First-principles data

At the DFT (r2SCAN) level, the Ti2AgAl3(11-20) surface (P3m1) (8.7 Å film) shows a D(E) averaged from about 0.2 eV below to about 0.2 eV above E_F of 0.709 states/eV per atom.

According to r2SCAN+SOC, InGa2N2As (Imm2) has a D(E) averaged from about 0.2 eV below to about 0.2 eV above E_F of 0.102 states/eV per atom.

At the DFT-PBEsol level, the Co3AlSi5(100) surface (C2/c) (11.4 Å film) shows a D(E) averaged from about 0.2 eV below to about 0.2 eV above E_F of 0.494 states/eV per atom.

According to hybrid DFT (HSE06), the VCoGe(100) surface (Pnma) (11.9 Å film) has a D(E) averaged from about 0.2 eV below to about 0.2 eV above E_F of 0.291 states/eV per atom.

At the r2SCAN+D3(BJ) level, δ-Pd2Al3 shows a D(E) averaged from about 0.2 eV below to about 0.2 eV above E_F of 0.210 states/eV per atom.

According to DFT (r2SCAN), the tetragonal pentavanadium trisilicide(101) surface (8.4 Å film) has a D(E) averaged from about 0.2 eV below to about 0.2 eV above E_F of 0.672 states/eV per atom.

At the optPBE-vdW level, the TiTa2Te4(110) surface (C2/m) (10.4 Å film) shows a D(E) averaged from about 0.2 eV below to about 0.2 eV above E_F of 0.584 states/eV per atom, a spin polarization near the Fermi level of 12.86 % and a largest atomic spin magnetic moment of 0.793 μB.

At the DFT-PBEsol level, HfTaSi2C4 (P3m1) shows a D(E) averaged from about 0.2 eV below to about 0.2 eV above E_F of 0.373 states/eV per atom, an isotropic shear modulus μ (Hill approximation) of 59.70 GPa, a Young's modulus E in the Hill approximation of 162.3 GPa, an elastic tensor component C11 of 323.9 GPa, an elastic tensor component C12 of 111.7 GPa and an elastic tensor component C13 of 122.8 GPa.

At the DFT (r2SCAN) level, LaZnAs2 (P4/nmm) (remark: doubtful) shows a D(E) averaged from about 0.2 eV below to about 0.2 eV above E_F of 0.303 states/eV per atom.

At the hybrid DFT (HSE06) level, the (010) surface of MnFeGe (Pmmn) (3.8 Å film) (remark: doubtful) shows a D(E) averaged from about 0.2 eV below to about 0.2 eV above E_F of 0.214 states/eV per atom and a spin polarization near the Fermi level of -0.43 %.

At the r2SCAN+SOC level, the Ni4Au2Si7(001) surface (C2/m) (7.5 Å film) shows a D(E) averaged from about 0.2 eV below to about 0.2 eV above E_F of 0.457 states/eV per atom.

According to vdW-DF-cx, the Y3Zn2Al3(010) surface (Cmcm) (10.5 Å film) has a D(E) averaged from about 0.2 eV below to about 0.2 eV above E_F of 0.586 states/eV per atom.

At the DFT-PBEsol level, TiGa (I4_1/amd) shows a D(E) averaged from about 0.2 eV below to about 0.2 eV above E_F of 0.734 states/eV per atom.

At the hybrid DFT (HSE06) level, the La4YGa5(110) surface (P4/mmm) (5.2 Å film) (remark: doubtful) shows a D(E) averaged from about 0.2 eV below to about 0.2 eV above E_F of 0.483 states/eV per atom.

According to optB86b-vdW+SOC, the Np2Se5(001) surface (P4_2/nmc) (5.2 Å film) has a D(E) averaged from about 0.2 eV below to about 0.2 eV above E_F of 1.838 states/eV per atom and a maximum absolute local orbital moment of 3.213 μB.

According to r2SCAN+SOC, Ti2Pd2Sn (R-3m) has a D(E) averaged from about 0.2 eV below to about 0.2 eV above E_F of 0.504 states/eV per atom, a largest atomic spin magnetic moment of 0.832 μB and a maximum absolute local orbital moment of 0.002 μB.

According to DFT (r2SCAN), the ZrNiB4(010) surface (Cmmm) (9.1 Å film) has a D(E) averaged from about 0.2 eV below to about 0.2 eV above E_F of 0.231 states/eV per atom.

At the mBEEF level, a (10-10) film of CaZnPb (about 12 Å thick) shows a D(E) averaged from about 0.2 eV below to about 0.2 eV above E_F of 0.423 states/eV per atom.

At the vdW-DF-C09 level, the Mn2Ga2Sn(0001) surface (P-3m1) (14.9 Å film) shows a D(E) averaged from about 0.2 eV below to about 0.2 eV above E_F of 0.680 states/eV per atom, a spin polarization near the Fermi level of -32.79 % and a largest atomic spin magnetic moment of 2.757 μB.

At the hybrid DFT (HSE06) level, the La6ZnIn(100) surface (I4/mmm) (13.2 Å film) shows a D(E) averaged from about 0.2 eV below to about 0.2 eV above E_F of 0.951 states/eV per atom.

According to r2SCAN+D3(BJ)-ATM, the (010) surface of ScPdAu4 (C2/m) (12.9 Å film) has a D(E) averaged from about 0.2 eV below to about 0.2 eV above E_F of 0.413 states/eV per atom.

At the r2SCAN+rVV10 level, the (001) surface of MgNi4As2 (P42/mnm) (9.1 Å film) shows a D(E) averaged from about 0.2 eV below to about 0.2 eV above E_F of 0.736 states/eV per atom.

According to DFT-PBEsol, Y5NiAu4 (P4/mmm) has a D(E) averaged from about 0.2 eV below to about 0.2 eV above E_F of 0.662 states/eV per atom.

At the DFT (r2SCAN) level, the L21 ScNi2Al(110) surface (4.2 Å film) (remark: doubtful) shows a D(E) averaged from about 0.2 eV below to about 0.2 eV above E_F of 0.615 states/eV per atom.